Computed values

Calculations on TiAl$_2$MgO$_6$ [R3] with DD-PBE0 yield a calculated energy band gap of 6.18 eV. With CAM-B3LYP, we obtain for anatase-type zirconia [I4$_1$/amd] (biaxially strained by +1.2% in the (110) plane) a calculated energy band gap of 8.81 eV. Measurements on unstrained ZrO2 (phase not stated) find a band gap of 6.0 eV (298 K). Calculations on CuMg$_4$Si [I422] with HSE06 yield a calculated energy band gap of 0.00 eV. Calculations on Al$_2$Ga$_3$AsSb$_4$ [Imm2] (+1.5% uniaxial deformation along [010]) with optB88-vdW yield a calculated energy band gap of 0.20 eV. Calculations on ScSbO$_4$ [P2$_1$/c] with mTASK yield a calculated energy band gap of 3.95 eV. Calculations on CaAgZnSi2 [I-4m2] (+3% biaxial strain in the (001) plane) with HSEsol yield a calculated energy band gap of 0.00 eV. Calculations on GaMn$_2$AgTe$_4$ [I$\bar{4}$2m] (at the lattice parameters of AgMn$_2$InTe$_4$) with MS0 yield a calculated energy band gap of 1.40 eV. Calculations on YLaGe$_2$ [Amm2] with r²SCAN yield a calculated energy band gap of 0.00 eV.